DFT results

* Sc6Te2Se (space group C2/m): PBEsol heat of formation -0.96 eV/atom